DFT results

DFT-r2SCAN run on Ni7Al3 [C2/m], (010) surface, 7.3 Å film finished: mean nearest-neighbor separation = 2.391 angstrom, film thickness t from the outermost nuclear positions = 5.618 angstrom, min. internuclear distance = 2.333 angstrom